When LaO<sub>6</sub>TeY [P-31c, No. 163] is calculated with DFT (r2SCAN), the energy separation between the two highest valence bands is 0.00 eV.
We ran DFT (r2SCAN) on Ca<sub>2</sub>ClFeO<sub>3</sub> [P4/nmm, No. 129] and found that its mean local plus induced spin moment per Fe atom is 4.68 μ_B.
We ran DFT (r2SCAN) on Zr4Rh5Ir [C2/m] and found that its average Bader volume of Zr is 12.6 Å³, its average Bader volume of Rh is 19.1 Å³ and its average Bader volume of Ir is 21.6 Å³.
When TiPdCu2Zn [P21/m] is calculated with DFT (r2SCAN), the ω<sub>p</sub> is 3.06 eV, the rms Fermi velocity ⟨v_F²⟩^(1/2) is 3.07 ×10⁵ m/s, the resistivity–mean free path product (ρλ) is 18.2 ×10⁻¹⁶ Ω m², the minimum unscreened plasma frequency is 2.35 eV, the highest plasma frequency ω<sub>p</sub> in any direction is 3.85 eV and the ρ × λ (best axis) is 12.2 ×10⁻¹⁶ Ω m².